| Compound | System | Functional | Remark | φ (uncoated substrate) [eV] |
|---|---|---|---|---|
| bare (111)-oriented iridium surface | ordered monolayer of the alkyne C12H5F17 (R-C≡CH → RCC* + ½ H2, R = 1H,1H,2H,2H-perfluorodecyl), 2.24 molecules per nm², 1 per cell | BEEF-vdW on rev-vdW-DF2 geometries | not checked against measurements | 5.72 |
| bare (111)-oriented nickel surface | ordered monolayer of the thiol C12H26S (R-SH → RS* + ½ H2, R = dodecyl), 3.85 molecules per nm², 1 per cell | optB88-vdW on rev-vdW-DF2 geometries | not checked against measurements; noisy by about 0.05 eV | 5.39 |
| bare (111)-oriented aluminum surface | ordered monolayer of the amine C10H6F17N (R-NH2 → RNH2*, R = 1H,1H,2H,2H-perfluorodecyl), 2.9 molecules per nm², 1 per cell | BEEF-vdW on rev-vdW-DF2 geometries | not checked against measurements | 4.26 |
| bare (110)-oriented copper surface | ordered monolayer of the thiol C10H5F17S (R-SH → RS* + ½ H2, R = 1H,1H,2H,2H-perfluorodecyl), 3.72 molecules per nm², 2 per cell | optB88-vdW on rev-vdW-DF2 geometries | not checked against measurements; noisy by about 0.05 eV | 4.76 |
| clean (110) facet of RuO2 | ordered monolayer of the phosphonic acid C18H39O3P (R-PO(OH)2 → RPO3H* + H*, R = octadecyl, H* on a surface anion), 2.55 molecules per nm², 1 per cell | BEEF-vdW on rev-vdW-DF2 geometries | not checked against measurements; r2SCAN+rVV10's magnetism here may be an artefact | 5.78 |